Calculated properties

With r²SCAN+rVV10 with HSE06 band edges, we obtain for tetragonal Nb5Se4(100)/tetragonal CuInS2(101) (remark: this method failed a lab check: a barrier's change between two metals on one substrate) an electron injection barrier of 0.54 eV and a hole injection barrier of 0.65 eV. With r²SCAN+rVV10 with HSE06 band edges, we obtain for GeH/MoxW1−xTe2 (x = 0.75) bilayer (remark: this method failed a lab check: barrier for holes) a VBO (Mo0.75W0.25Te2 relative to GeH) of 0.123 eV. Calculations on antiperovskite Ti3AlN(111) with a fcc Al(111) overlayer with r²SCAN+rVV10 yield an interfacial work of separation of 3.37 J/m², a shortest interatomic distance across the interface of 2.61 angstrom and a work function of Al minus that of Ti3AlN of -0.53 eV. Calculations on PtGe2 on InGaAs2(110) with r²SCAN yield a specific interface energy γi of 0.51 J/m². With HSE06 with spin–orbit coupling, we obtain for the ZnS1−xTex (x = 0.75)/CdS heterojunction (substrate: CdS(001)) a CBO (CdS relative to ZnS0.25Te0.75) of -1.006 eV, a VBO (ZnS0.25Te0.75 relative to CdS) of 1.297 eV, a calculated Eg(ZnS0.25Te0.75) of 1.818 eV and a calculated Eg(CdS) of 2.109 eV. Calculations on the PbSnO3/LaScxY1−xO3 (x = 0.5) heterojunction (substrate: LaSc0.5Y0.5O3(001)) with a dielectric-dependent hybrid with spin–orbit coupling (remark: this method failed a lab check: barrier for electrons) yield a CBO (LaSc0.5Y0.5O3 relative to PbSnO3) of 2.969 eV. With r²SCAN+rVV10 with HSE06 band edges, we obtain for Pa-3 RuTe2(110) on Pnma ThS2(100) a VBO (RuTe2 relative to ThS2) of 0.41 eV and a CBO (RuTe2 relative to ThS2) of -0.54 eV. With a dielectric-dependent hybrid with spin–orbit coupling, we obtain for the β-AlInxGa1−xO3 (x = 0.25)/β-(AlxGa1−x)2O3 (x = 0.625) heterojunction (substrate: β-Ga2O3(010)) a CBO (β-Al1.25Ga0.75O3 relative to β-AlIn0.25Ga0.75O3) of 0.655 eV, a calculated Eg(β-AlIn0.25Ga0.75O3) of 5.733 eV and a calculated Eg(β-Al1.25Ga0.75O3) of 6.367 eV.